Formula; System; Method; Remark; Change in the ideal tensile strength from the clean boundary's [%]
interstitial B at the Σ5 (310)[001] symmetric tilt grain boundary in bcc Mo; one B atom per 0.31 nm² of boundary, pulled along its normal at 0 K with the lateral lattice held, 52-site bicrystal 5.2 Å across at its narrowest with boundaries 13 Å apart; DFT (r2SCAN); "not checked against measurements; too small to tell from the scatter between runs"; 1.6